Simulation summary

When NbVSe4 [C2/m] is calculated with LDA, the magnetic moment is 0.2 μB per atom.